Calculated properties

nickelous hydroxide [P-3m1]; r2SCAN+U+rVV10; shortest O–H bond length: 0.96 angstrom; shortest Ni–O bond length: 2.07 angstrom
CaIrIn4 [Pmma]; HSE06 + SOC; a-axis Seebeck coefficient αa (undoped, T = 300 K): 2 uV/K; a-axis Seebeck coefficient αa (undoped, T = 600 K): 3 uV/K; a-axis Seebeck coefficient αa (undoped, T = 900 K): 4 uV/K; thermoelectric power of the undoped crystal parallel to the b axis at 300 K: 2 uV/K; thermoelectric power of the undoped crystal parallel to the b axis at 600 K: 3 uV/K; thermoelectric power of the undoped crystal parallel to the b axis at 900 K: 5 uV/K